First-principles data

formula, space group, case, functional, remark, result
1T-SiTe2, P-3m1, "Cl substituting for Te, 1 in 18", optPBE-vdW, -, density of states within about 0.4 eV of the Fermi level 0.446 states/eV per atom
Al4Zr2TiO12, R-3, -, r2SCAN meta-GGA, -, hole mass (harmonic mean over directions) 1.121 m_e; energy of mixing from Al4Ti3O12 and Al4Zr3O12 in the R-3 structure 35.34 meV/atom
Pt4CoZn3, Fmmm, -, PBEsol+DMFT, -, largest lasting moment of a d shell in the paramagnet 1.884 μB; largest instantaneous moment of a d shell 1.992 μB
Ga3Al2N2As3, R3m, -, DFT (PBEsol), -, density of states within about 0.2 eV of the Fermi level 0.086 states/eV per atom
Pt4Si (100), P4/nmm, slab thickness = 7.9 Å, BLYP, doubtful: it includes the strain energy of another functional's geometry, surface energy 1.17 J/m2
Hf3Zr3C2P2, Cm, -, r2SCAN meta-GGA, -, formation energy -1.18 eV/atom
MgSnGe2O6 (001), C2/c, slab thickness = 8.0 Å, DFT (PBEsol), -, ionization energy 6.26 eV
NaCuC2, P4/mmm, "(110) surface, 15.8 Å film", HLE17, -, electron affinity 3.92 eV
CdHgZn3Te5 (11-20), R3m, slab thickness = 6.6 Å, r²SCAN+D4, -, calculated band gap 1.76 eV
Cu3ZnAl2, Imma, -, DFT (PBEsol), without LO-TO splitting, highest zone-center phonon frequency 330 cm-1
Rh2AgZn3, P4/mmm, -, TM, -, density of states within about 0.4 eV of the Fermi level 0.305 states/eV per atom
CoCu6Al (11-20), R-3m, slab thickness = 6.0 Å, DFT (PBEsol), -, density of states within about 0.2 eV of the Fermi level 0.687 states/eV per atom; spin polarisation near the Fermi level -44.07 %; largest spin moment on one atom 1.631 μB